crystal, symmetry, system, theory, volume [Å^3/atom]
Ga7P6Sb, R3m, -, GFN1-xTB (tight binding), 23.3
barium vanadium palladium oxide BaV2PdO8, "P-3, No. 147", -2% biaxial strain in the (11-20) plane, r²SCAN, 13.8